Computed values

Pb2HgO2IBr in Cm by r²SCAN+rVV10 → effective electron mass in the b direction 0.44 m_0, electron effective mass at 7° from the normal to the bc plane 0.46 m_0, electron effective mass along a direction 7° from [001] 0.67 m_0
Pd2GeO6 in Pnnm, No. 58 by DFT-r2SCAN → effective electron mass in the b direction 0.58 m_0, electron effective mass along c 0.89 m_0, electron effective mass along [100] 4.6 m_0
ordered Sr0.75Ca0.25HfO3 in Pm, No. 6 by DFT-r2SCAN → electron effective mass along [10−1] 0.53 m_0, effective electron mass in the b direction 0.55 m_0, electron effective mass along [101] 2.3 m_0
MoY2O5 in Pnma, No. 62 by r²SCAN+U → effective electron mass in the b direction 1.2 m_0, electron effective mass along c 2.5 m_0, electron effective mass along [100] 6.2 m_0
GaLiSi2O6 clinopyroxene in C2/c, No. 15 by DFT-r2SCAN → conduction-band effective mass at 7° from the a axis 0.43 m_0, effective electron mass in the b direction 0.46 m_0, effective electron mass at 7° to the ab-plane normal 0.50 m_0
YCmSe3 in Cmcm, No. 63 by r²SCAN+rVV10 → electron effective mass along [100] 0.38 m_0, electron effective mass along c 0.79 m_0, effective electron mass in the b direction 0.97 m_0
CaNpBr6 in C2/m by r²SCAN+rVV10 → electron effective mass along [101] 3.8 m_0, electron effective mass along [10−1] 17 m_0
SrLiCs2Br5 in Cmc2_1, No. 36 by r²SCAN+rVV10 → electron effective mass along [100] 0.35 m_0, electron effective mass along c 0.46 m_0, effective electron mass in the b direction 0.52 m_0